{"compound": "isolated neutral He–Lu atom pair", "system": "lowest-energy state found, separate α and β spatial orbitals", "method": "scalar-relativistic r2SCAN", "twice the total spin projection (2S_z) at 0.6 Å": 1, "twice the total spin projection (2S_z) at 0.7 Å": 1, "twice the total spin projection (2S_z) at 0.8 Å": 1, "twice the total spin projection (2S_z) at 0.9 Å": 1, "twice the total spin projection (2S_z) at 1 Å": 1, "twice the total spin projection (2S_z) at 1.1 Å": 1}
{"compound": "isolated neutral Na–Lu atom pair", "system": "lowest-energy state found, separate α and β spatial orbitals", "method": "scalar-relativistic PBE0", "remark": "unlike r2SCAN's", "twice the total spin projection (2S_z) at 0.8 Å": 2, "twice the total spin projection (2S_z) at 0.9 Å": 2, "twice the total spin projection (2S_z) at 1 Å": 2, "twice the total spin projection (2S_z) at 1.1 Å": 2, "twice the total spin projection (2S_z) at 1.2 Å": 2, "twice the total spin projection (2S_z) at 1.3 Å": 2}
{"compound": "an isolated pair of neutral Co and Sb atoms", "system": "lowest electronic state found, spin-unrestricted", "method": "scalar-relativistic r2SCAN", "twice the total spin projection (2S_z) at 0.7 Å": 2, "twice the total spin projection (2S_z) at 0.8 Å": 2, "twice the total spin projection (2S_z) at 0.9 Å": 0.00, "twice the total spin projection (2S_z) at 1 Å": 2, "twice the total spin projection (2S_z) at 1.1 Å": 2, "twice the total spin projection (2S_z) at 1.2 Å": 2}
{"compound": "an isolated pair of neutral N and O atoms", "system": "lowest electronic state found, spin-unrestricted", "method": "scalar-relativistic r2SCAN", "twice the total spin projection (2S_z) at 0.05 Å": 1, "twice the total spin projection (2S_z) at 0.07 Å": 1, "twice the total spin projection (2S_z) at 0.1 Å": 1, "twice the total spin projection (2S_z) at 0.125 Å": 1, "twice the total spin projection (2S_z) at 0.15 Å": 3, "twice the total spin projection (2S_z) at 0.2 Å": 3}
{"compound": "isolated neutral F–Mn atom pair", "system": "lowest-energy state found, separate α and β spatial orbitals", "method": "scalar-relativistic Hartree-Fock", "remark": "unlike r2SCAN's", "twice the total spin projection (2S_z) at 0.45 Å": 2, "twice the total spin projection (2S_z) at 0.5 Å": 2, "twice the total spin projection (2S_z) at 0.8 Å": 2, "twice the total spin projection (2S_z) at 1.4 Å": 6}
{"compound": "isolated neutral N–Sc atom pair", "system": "lowest-energy state found, separate α and β spatial orbitals", "method": "scalar-relativistic r2SCAN", "remark": "spin-contaminated, so the true ground state's may differ", "twice the total spin projection (2S_z) at 0.125 Å": 0.00, "twice the total spin projection (2S_z) at 0.15 Å": 0.00, "twice the total spin projection (2S_z) at 0.2 Å": 0.00, "twice the total spin projection (2S_z) at 0.25 Å": 0.00, "twice the total spin projection (2S_z) at 0.3 Å": 0.00, "twice the total spin projection (2S_z) at 0.35 Å": 0.00}
{"compound": "an isolated pair of neutral S and Sb atoms", "system": "lowest electronic state found, spin-unrestricted", "method": "scalar-relativistic r2SCAN", "twice the total spin projection (2S_z) at 1.2 Å": 1, "twice the total spin projection (2S_z) at 1.3 Å": 1, "twice the total spin projection (2S_z) at 1.4 Å": 1, "twice the total spin projection (2S_z) at 1.5 Å": 1, "twice the total spin projection (2S_z) at 1.6 Å": 1, "twice the total spin projection (2S_z) at 1.8 Å": 1}
{"compound": "isolated neutral F–Y atom pair", "system": "lowest-energy state found, separate α and β spatial orbitals", "method": "scalar-relativistic r2SCAN", "remark": "spin-contaminated, so the true ground state's may differ", "twice the total spin projection (2S_z) at 0.3 Å": 0.00, "twice the total spin projection (2S_z) at 0.35 Å": 0.00, "twice the total spin projection (2S_z) at 0.4 Å": 0.00, "twice the total spin projection (2S_z) at 0.45 Å": 0.00, "twice the total spin projection (2S_z) at 0.5 Å": 0.00, "twice the total spin projection (2S_z) at 0.6 Å": 0.00}
{"compound": "an isolated pair of neutral Mg and Y atoms", "system": "lowest electronic state found, spin-unrestricted", "method": "scalar-relativistic r2SCAN", "twice the total spin projection (2S_z) at 0.5 Å": 1, "twice the total spin projection (2S_z) at 0.6 Å": 1, "twice the total spin projection (2S_z) at 0.7 Å": 1, "twice the total spin projection (2S_z) at 0.8 Å": 1, "twice the total spin projection (2S_z) at 0.9 Å": 1, "twice the total spin projection (2S_z) at 1 Å": 3}
{"compound": "isolated neutral Ni–Y atom pair", "system": "lowest-energy state found, separate α and β spatial orbitals", "method": "scalar-relativistic r2SCAN", "remark": "spin-contaminated, so the true ground state's may differ", "twice the total spin projection (2S_z) at 1.4 Å": 1}
{"compound": "isolated neutral Si–Co atom pair", "system": "lowest-energy state found, separate α and β spatial orbitals", "method": "scalar-relativistic r2SCAN", "twice the total spin projection (2S_z) at 1.1 Å": 1, "twice the total spin projection (2S_z) at 1.2 Å": 1, "twice the total spin projection (2S_z) at 1.3 Å": 1, "twice the total spin projection (2S_z) at 1.4 Å": 1, "twice the total spin projection (2S_z) at 1.5 Å": 1, "twice the total spin projection (2S_z) at 1.6 Å": 1}
{"compound": "an isolated pair of neutral P and Ta atoms", "system": "lowest electronic state found, spin-unrestricted", "method": "scalar-relativistic MP2", "remark": "unlike r2SCAN's", "twice the total spin projection (2S_z) at 1.4 Å": 2}
{"compound": "isolated neutral Sc–Rh atom pair", "system": "lowest-energy state found, separate α and β spatial orbitals", "method": "scalar-relativistic r2SCAN", "remark": "spin-contaminated, so the true ground state's may differ", "twice the total spin projection (2S_z) at 0.45 Å": 0.00, "twice the total spin projection (2S_z) at 0.5 Å": 0.00}
{"compound": "isolated neutral Ti–Au atom pair", "system": "lowest-energy state found, separate α and β spatial orbitals", "method": "scalar-relativistic PBE0", "remark": "unlike r2SCAN's", "twice the total spin projection (2S_z) at 0.35 Å": 1}
{"compound": "isolated neutral Ga–Kr atom pair", "system": "lowest-energy state found, separate α and β spatial orbitals", "method": "scalar-relativistic r2SCAN", "twice the total spin projection (2S_z) at 0.25 Å": 1, "twice the total spin projection (2S_z) at 0.3 Å": 1, "twice the total spin projection (2S_z) at 0.35 Å": 1, "twice the total spin projection (2S_z) at 0.4 Å": 1, "twice the total spin projection (2S_z) at 0.45 Å": 1, "twice the total spin projection (2S_z) at 0.5 Å": 1}
{"compound": "isolated neutral Mn–Mn atom pair", "system": "lowest-energy state found, separate α and β spatial orbitals", "method": "scalar-relativistic r2SCAN", "twice the total spin projection (2S_z) at 0.35 Å": 0.00, "twice the total spin projection (2S_z) at 0.4 Å": 0.00, "twice the total spin projection (2S_z) at 0.45 Å": 2, "twice the total spin projection (2S_z) at 0.5 Å": 2, "twice the total spin projection (2S_z) at 0.6 Å": 2, "twice the total spin projection (2S_z) at 0.7 Å": 2}
{"compound": "isolated neutral Sc–Ba atom pair", "system": "lowest-energy state found, separate α and β spatial orbitals", "method": "scalar-relativistic MP2", "remark": "less sure, as one determinant describes the pair poorly; unlike r2SCAN's", "twice the total spin projection (2S_z) at 2.4 Å": 1}
{"compound": "isolated neutral Fe–Ru atom pair", "system": "lowest-energy state found, separate α and β spatial orbitals", "method": "scalar-relativistic Hartree-Fock", "remark": "unlike r2SCAN's", "twice the total spin projection (2S_z) at 2 Å": 8}
{"compound": "an isolated pair of neutral Co and Sn atoms", "system": "lowest electronic state found, spin-unrestricted", "method": "scalar-relativistic CCSD(T)", "remark": "unlike r2SCAN's", "twice the total spin projection (2S_z) at 0.7 Å": 1}
{"compound": "isolated neutral Cu–I atom pair", "system": "lowest-energy state found, separate α and β spatial orbitals", "method": "scalar-relativistic r2SCAN", "remark": "spin-contaminated, so the true ground state's may differ", "twice the total spin projection (2S_z) at 0.4 Å": 0.00, "twice the total spin projection (2S_z) at 0.7 Å": 0.00}
{"compound": "isolated neutral Ge–I atom pair", "system": "lowest-energy state found, separate α and β spatial orbitals", "method": "scalar-relativistic r2SCAN", "twice the total spin projection (2S_z) at 0.3 Å": 1, "twice the total spin projection (2S_z) at 0.35 Å": 1, "twice the total spin projection (2S_z) at 0.4 Å": 1, "twice the total spin projection (2S_z) at 0.45 Å": 5, "twice the total spin projection (2S_z) at 0.5 Å": 3, "twice the total spin projection (2S_z) at 0.6 Å": 3}
{"compound": "isolated neutral As–Hf atom pair", "system": "lowest-energy state found, separate α and β spatial orbitals", "method": "scalar-relativistic r2SCAN", "twice the total spin projection (2S_z) at 2 Å": 1, "twice the total spin projection (2S_z) at 2.2 Å": 1}
{"compound": "isolated neutral Cr–Rh atom pair", "system": "lowest-energy state found, separate α and β spatial orbitals", "method": "scalar-relativistic r2SCAN", "twice the total spin projection (2S_z) at 1.2 Å": 3, "twice the total spin projection (2S_z) at 1.3 Å": 3, "twice the total spin projection (2S_z) at 1.4 Å": 3, "twice the total spin projection (2S_z) at 1.5 Å": 3, "twice the total spin projection (2S_z) at 1.6 Å": 3}
{"compound": "isolated neutral F–W atom pair", "system": "lowest-energy state found, separate α and β spatial orbitals", "method": "scalar-relativistic LDA", "remark": "unlike r2SCAN's", "twice the total spin projection (2S_z) at 1.6 Å": 3}